Relaxed structures from a DFT study of Y on Al's site next to interstitial H in AlN (P63mc)

They can include metastable forms, forms that only their symmetry keeps from distorting, and reference structures, such as a clean host or a free molecule. Many lattices were held, and may come from another functional. Learned potentials proposed many of the starting structures, and made any amorphous part.

A supercell with the defect (35 Al, 1 H, 36 N and 1 Y atoms, charge -1), relaxed in r2SCAN:
73
Lattice="-7.7678 -2.6908 -4.9789 7.7678 2.6908 -4.9789 4.6607 -8.0725 4.9789" pbc="T T T"
N 1.581 -0.878 -8.099
N -1.559 -0.9 -7.987
Al 0.062 -1.834 -7.538
N -3.376 -1.957 -5.682
N 0.233 -1.973 -5.713
N -1.549 -4.481 -5.559
N 1.593 -4.528 -5.576
N 4.658 -4.451 -5.561
N 3.109 -1.772 -5.55
N 4.659 0.89 -5.499
Y -1.54 -0.892 -5.068
Al 1.544 -6.281 -4.981
Al 4.645 -6.247 -4.988
Al -3.159 -3.644 -4.979
Al 0.055 -3.639 -4.995
Al 3.103 -3.564 -4.975
Al 4.655 -0.914 -4.973
Al 6.217 1.796 -4.965
Al 1.498 -0.824 -4.944
N -4.668 -6.268 -3.068
N -1.552 -6.256 -3.08
N 1.511 -6.258 -3.109
N 4.682 -6.261 -3.113
N 7.794 -6.27 -3.109
N -3.112 -3.581 -3.071
N 0.005 -3.565 -3.087
N 3.115 -3.609 -3.073
N 6.219 -3.593 -3.075
N 4.676 -0.939 -3.094
N 7.771 -0.94 -3.109
N 1.605 -0.911 -3.006
N -1.569 -0.906 -2.831
Al 3.097 -7.102 -2.556
Al -0.013 -7.168 -2.494
Al 6.233 -7.161 -2.527
Al -3.107 -7.14 -2.476
Al -4.674 -4.474 -2.463
Al -1.55 -4.466 -2.499
Al 1.55 -4.477 -2.489
Al 4.67 -4.499 -2.46
Al 7.778 -4.486 -2.506
Al 3.131 -1.823 -2.469
Al 6.223 -1.802 -2.483
Al 9.33 -1.801 -2.488
Al 4.592 0.854 -2.542
Al -3.126 -1.803 -2.418
Al 0.023 -1.781 -2.426
N 6.305 -7.12 -0.676
N 3.06 -6.888 -0.732
N -1.616 -9.863 -0.589
N -0.012 -7.176 -0.591
N -1.554 -4.481 -0.604
N 4.687 -4.496 -0.564
N 7.776 -4.468 -0.61
N 1.52 -4.445 -0.599
N 3.094 -1.867 -0.58
N 10.865 -4.474 -0.53
N 0.006 -1.796 -0.529
Al -0.066 -8.989 -0.022
Al 4.689 -6.365 0.033
Al -1.56 -6.267 0.005
Al 7.773 -6.252 -0.012
Al 1.523 -6.216 -0.018
Al -0.014 -3.588 -0.002
Al 3.111 -3.633 0.009
Al 6.216 -3.593 0
Al 1.575 -0.899 -0.02
H 4.715 -8.042 0.594
N 1.567 -6.283 1.888
N 7.735 -6.256 1.874
N 4.657 -6.224 1.966
Al 3.12 -7.16 2.55
Al 6.198 -7.171 2.503

A supercell with the defect (35 Al, 1 H, 36 N and 1 Y atoms, charge -1), relaxed in HSE06:
73
Lattice="-7.7678 -2.6908 -4.9789 7.7678 2.6908 -4.9789 4.6607 -8.0725 4.9789" pbc="T T T"
N 1.581 -0.878 -8.1
N -1.559 -0.899 -7.985
Al 0.063 -1.834 -7.538
N -3.37 -1.953 -5.678
N 0.23 -1.972 -5.712
N -1.549 -4.481 -5.558
N 1.594 -4.528 -5.577
N 4.659 -4.451 -5.561
N 3.11 -1.772 -5.55
N 4.659 0.89 -5.499
Y -1.536 -0.89 -5.071
Al 1.544 -6.282 -4.982
Al 4.645 -6.247 -4.99
Al -3.159 -3.643 -4.979
Al 0.056 -3.639 -4.996
Al 3.103 -3.564 -4.975
Al 4.656 -0.914 -4.973
Al 6.217 1.796 -4.965
Al 1.5 -0.827 -4.944
N -4.668 -6.268 -3.068
N -1.552 -6.256 -3.079
N 1.511 -6.258 -3.109
N 4.682 -6.262 -3.114
N 7.792 -6.271 -3.108
N -3.112 -3.582 -3.071
N 0.005 -3.565 -3.087
N 3.115 -3.609 -3.073
N 6.219 -3.592 -3.075
N 4.677 -0.939 -3.093
N 7.771 -0.94 -3.109
N 1.607 -0.912 -3.006
N -1.571 -0.908 -2.84
Al 3.097 -7.102 -2.555
Al -0.013 -7.168 -2.493
Al 6.232 -7.162 -2.526
Al -3.107 -7.139 -2.476
Al -4.674 -4.474 -2.463
Al -1.55 -4.466 -2.5
Al 1.55 -4.477 -2.489
Al 4.67 -4.5 -2.46
Al 7.778 -4.487 -2.506
Al 3.132 -1.823 -2.469
Al 6.224 -1.802 -2.483
Al 9.33 -1.801 -2.488
Al 4.592 0.854 -2.541
Al -3.127 -1.803 -2.419
Al 0.022 -1.779 -2.43
N 6.301 -7.122 -0.673
N 3.06 -6.891 -0.73
N -1.615 -9.863 -0.59
N -0.012 -7.176 -0.591
N -1.553 -4.48 -0.604
N 4.686 -4.495 -0.565
N 7.776 -4.469 -0.61
N 1.52 -4.444 -0.599
N 3.095 -1.866 -0.58
N 10.865 -4.475 -0.531
N 0.005 -1.795 -0.53
Al -0.066 -8.99 -0.022
Al 4.687 -6.362 0.034
Al -1.56 -6.267 0.005
Al 7.772 -6.253 -0.012
Al 1.523 -6.215 -0.019
Al -0.014 -3.587 -0.003
Al 3.111 -3.633 0.009
Al 6.216 -3.593 0
Al 1.575 -0.899 -0.021
H 4.711 -8.045 0.612
N 1.567 -6.283 1.888
N 7.735 -6.257 1.874
N 4.657 -6.222 1.966
Al 3.121 -7.162 2.547
Al 6.198 -7.171 2.5

A supercell with the defect (35 Al, 1 H, 36 N and 1 Y atoms, charge -1), relaxed in PBEsol:
73
Lattice="-7.7678 -2.6908 -4.9789 7.7678 2.6908 -4.9789 4.6607 -8.0725 4.9789" pbc="T T T"
N 1.581 -0.877 -8.102
N -1.559 -0.9 -7.989
Al 0.06 -1.831 -7.543
N -3.371 -1.955 -5.681
N 0.228 -1.967 -5.713
N -1.548 -4.481 -5.556
N 1.593 -4.526 -5.575
N 4.657 -4.448 -5.559
N 3.105 -1.77 -5.548
N 4.659 0.89 -5.499
Y -1.539 -0.892 -5.074
Al 1.543 -6.282 -4.983
Al 4.644 -6.245 -4.993
Al -3.156 -3.644 -4.976
Al 0.053 -3.638 -4.993
Al 3.101 -3.562 -4.973
Al 4.656 -0.914 -4.975
Al 6.218 1.797 -4.967
Al 1.5 -0.826 -4.942
N -4.669 -6.267 -3.066
N -1.551 -6.255 -3.079
N 1.51 -6.259 -3.109
N 4.682 -6.262 -3.115
N 7.792 -6.271 -3.109
N -3.113 -3.583 -3.069
N 0.007 -3.564 -3.086
N 3.117 -3.61 -3.072
N 6.218 -3.592 -3.073
N 4.679 -0.94 -3.094
N 7.771 -0.94 -3.109
N 1.611 -0.911 -3.004
N -1.572 -0.909 -2.846
Al 3.097 -7.106 -2.56
Al -0.013 -7.168 -2.492
Al 6.23 -7.163 -2.529
Al -3.107 -7.135 -2.474
Al -4.677 -4.474 -2.463
Al -1.549 -4.465 -2.5
Al 1.552 -4.478 -2.489
Al 4.669 -4.502 -2.458
Al 7.778 -4.487 -2.507
Al 3.137 -1.824 -2.466
Al 6.225 -1.802 -2.481
Al 9.329 -1.8 -2.488
Al 4.594 0.855 -2.546
Al -3.129 -1.804 -2.421
Al 0.024 -1.778 -2.434
N 6.3 -7.124 -0.673
N 3.062 -6.896 -0.73
N -1.615 -9.862 -0.591
N -0.014 -7.176 -0.589
N -1.553 -4.48 -0.605
N 4.687 -4.501 -0.562
N 7.775 -4.468 -0.611
N 1.521 -4.446 -0.599
N 3.097 -1.87 -0.578
N 10.864 -4.475 -0.534
N 0.007 -1.794 -0.532
Al -0.065 -8.988 -0.022
Al 4.689 -6.364 0.036
Al -1.561 -6.266 0.007
Al 7.773 -6.252 -0.013
Al 1.522 -6.219 -0.017
Al -0.014 -3.587 -0.005
Al 3.112 -3.637 0.011
Al 6.216 -3.593 0.001
Al 1.579 -0.898 -0.025
H 4.706 -8.048 0.633
N 1.567 -6.282 1.889
N 7.736 -6.255 1.874
N 4.658 -6.219 1.968
Al 3.122 -7.161 2.542
Al 6.2 -7.17 2.5

A supercell with the defect (35 Al, 1 H, 36 N and 1 Y atoms, charge -1), relaxed in RPBE:
73
Lattice="-7.7678 -2.6908 -4.9789 7.7678 2.6908 -4.9789 4.6607 -8.0725 4.9789" pbc="T T T"
N 1.582 -0.876 -8.102
N -1.56 -0.9 -7.99
Al 0.06 -1.831 -7.545
N -3.374 -1.957 -5.683
N 0.23 -1.969 -5.714
N -1.548 -4.48 -5.556
N 1.595 -4.527 -5.576
N 4.658 -4.447 -5.56
N 3.105 -1.769 -5.547
N 4.659 0.89 -5.497
Y -1.542 -0.894 -5.068
Al 1.543 -6.282 -4.982
Al 4.644 -6.244 -4.992
Al -3.157 -3.645 -4.976
Al 0.054 -3.639 -4.994
Al 3.101 -3.561 -4.974
Al 4.656 -0.915 -4.975
Al 6.218 1.797 -4.968
Al 1.499 -0.824 -4.942
N -4.669 -6.266 -3.066
N -1.551 -6.254 -3.079
N 1.509 -6.259 -3.109
N 4.682 -6.262 -3.115
N 7.794 -6.27 -3.11
N -3.113 -3.582 -3.069
N 0.006 -3.562 -3.087
N 3.117 -3.611 -3.072
N 6.218 -3.593 -3.073
N 4.68 -0.941 -3.094
N 7.771 -0.941 -3.109
N 1.612 -0.912 -3.004
N -1.572 -0.909 -2.837
Al 3.097 -7.106 -2.561
Al -0.013 -7.168 -2.492
Al 6.231 -7.162 -2.53
Al -3.107 -7.134 -2.475
Al -4.676 -4.473 -2.462
Al -1.549 -4.464 -2.501
Al 1.551 -4.478 -2.489
Al 4.67 -4.502 -2.458
Al 7.778 -4.487 -2.507
Al 3.138 -1.825 -2.467
Al 6.225 -1.802 -2.481
Al 9.33 -1.801 -2.488
Al 4.594 0.855 -2.548
Al -3.13 -1.804 -2.418
Al 0.026 -1.778 -2.431
N 6.301 -7.123 -0.675
N 3.061 -6.893 -0.731
N -1.617 -9.863 -0.591
N -0.014 -7.177 -0.589
N -1.553 -4.48 -0.605
N 4.688 -4.501 -0.561
N 7.775 -4.468 -0.611
N 1.52 -4.445 -0.599
N 3.097 -1.871 -0.578
N 10.864 -4.474 -0.531
N 0.007 -1.794 -0.53
Al -0.067 -8.988 -0.023
Al 4.689 -6.365 0.036
Al -1.56 -6.266 0.007
Al 7.772 -6.251 -0.013
Al 1.521 -6.218 -0.017
Al -0.015 -3.587 -0.005
Al 3.112 -3.638 0.011
Al 6.216 -3.593 0
Al 1.579 -0.898 -0.025
H 4.709 -8.046 0.624
N 1.568 -6.283 1.888
N 7.734 -6.254 1.874
N 4.657 -6.218 1.968
Al 3.122 -7.16 2.545
Al 6.199 -7.17 2.499
